| Formula | Space group | Case | Method | Remark | Result |
|---|---|---|---|---|---|
| TaBTe | R3̄m, #166 | - | BEEF-vdW | - | volume 17.4 Å³/atom |
| B3 magnesium telluride | - | [001]–[110] shear strain: +4.5% | r²SCAN | - | mean distance to the nearest neighbour 2.786 Å; shortest distance from Te to its first shell of neighbours 2.786 Å; longest distance from Te to its first shell of neighbours 2.816 Å |
| Sc2SbSe | P4/mmm | on the lattice of In2SbSe | LDA | - | density of states within about 0.2 eV of the Fermi level 0.578 states/eV per atom; mean Fermi velocity 4.507 10⁵ m/s |
| ScY₃C₂S₂ | P3m1, #156 | - | r²SCAN | - | volume 18.2 Å³/atom |
| HgAg₂GeS₂TeSe | P1, #1 | - | r²SCAN | doubtful: the gap is so narrow that the bands may be inverted | hole mass (harmonic mean over directions) 0.707 m_e |
| Al₃Ni₂ | I4/mmm, #139 | - | TPSS | - | density of states within about 0.4 eV of the Fermi level 0.271 states/eV per atom |
| GaRh₂Si₂ | C2/m, #12 | - | HSE06 | - | theoretical band gap 0.00 eV |
| PtTa | P4/mmm, #123 | - | PET-OMAD-S (machine-learned potential) | - | lowest optical phonon at the zone centre (negative if imaginary) 112.6 cm⁻¹ |